DD-PBE0 + transition-state theory with r2SCAN prefactors predicts that H_i in a-In-Ga-Zn-O (In:Ga:Zn = 2:3:1) (174-atom cell, configuration 2) (remark: a learned potential made the glass; the activation energy is too high, to judge by measurements) has a diffusion activation energy of the defect (charge state +1, 100–400 °C) of 1.47 eV and a lg(D_0 / cm² s⁻¹), charge state +1, Arrhenius fit over 100–400 °C of -1.5.
HSE06 ΔSCF on r2SCAN geometries gives an O atom (neighbours Ga at 1.84 Å (which has 4 O), Ga at 1.87 Å (5 O), Zn at 1.92 Å (4 O)) in non-crystalline In–Ga–Zn oxide with [In]:[Ga]:[Zn] = 1:3:6 (no defects, quench #4) (remark: not checked against measurements; a learned potential made the glass) an O 1s core-level binding energy shift relative to the O average in the defect-free film of 0.31 eV.
transition-state theory on r2SCAN+rVV10 gives the ligand transfer O* + NbF5 → O-NbF4* + F*, which hands F to a top Hf atom (originally bonded to 5 O) on a-HfO2 surface, no adsorbates (1.19 nm^2 surface supercell) (remark: not checked against measurements; a higher saddle may lie on the way; a ligand has nearly transferred in the adsorbed state; one patch of a glass that a learned potential made) a log10 k_ads→TS (s⁻¹) at 150 °C, adsorbed state as reactant of 9.8, a log10 k_ads→TS (s⁻¹) at 250 °C, adsorbed state as reactant of 10.3 and a log10 k_ads→TS (s⁻¹) at 350 °C, adsorbed state as reactant of 10.7.
ωB97M-V without VV10//ωB97X-D3(BJ) gives gaseous TiBr2 (name: titanium dibromide) (remark: not checked against measurements) a mean static electronic polarizability volume α′ of 12.0 Å3.
DD-PBE0 on HSE06 geometries predicts that the Fe interstitial paired with substitutional Zn in diamond cubic Si (0 charge state, spin-2, near-Cs symmetry) has a summed spin population Σρ(Fe) of 2.81 electrons, a summed spin population Σρ(Si) of 1.08 electrons and a summed spin population Σρ(Zn) of 0.10 electrons.
RPBE//rev-vdW-DF2 gives scission of surface-bound CCHCCHC into surface-bound CCHC and CHC on Ru(0001) predosed with O to 9.8 atoms/nm² (cell cross-section 1.02 nm^2) (remark: not checked against measurements; the layer rearranges into a higher form than its reference, and a lower one may exist) a ΔE_rxn (species adsorbed separately) of 0.58 eV.
DFT-r2SCAN predicts that the substitutional-interstitial W-H pair (W on the Cu site) in Cu [Fm-3m, #225] (supercell with 108 lattice sites) (remark: not checked against measurements; only an order of magnitude, with no vibrational entropy) has a log₁₀ K_eq for the pairing reaction X + Y ⇌ XY at 100 °C (dilute limit, concentrations normalized per host atom) of 2.8 and a log₁₀ K_eq for the pairing reaction X + Y ⇌ XY at 400 °C (dilute limit, concentrations normalized per host atom) of 2.1.
DFT (LDA) gives ZnO (wurtzite), Be content 8.33% of cation sites ((0001) thin film under +2% biaxial strain, one quasirandom Zn44Be4O48 supercell) (remark: the same calculation in HSE06 missed its lab check) a theoretical E_gap (counting any defect levels) of 1.08 eV.